{"formula": "reaction Ru(PhEt)(chd)* → Ru(cyclo[CH2CHCHCHCHCH])(PhEt)* + H* on Ru(0001) precovered with 5.0 O per nm²", "case": "1.59 nm² cell, PhEt: ethylbenzene, chd: 1,3-cyclohexadiene", "xc": "rev-vdW-DF2", "length of the breaking C-H bond in the transition state [Å]": 1.63, "abs(ν_imag) at the TS, rigid slab [cm⁻¹]": 829, "net charge on the adsorbate at the saddle point (Bader partitioning) [e]": 0.07, "ΔZPE‡ (forward) [eV]": -0.14}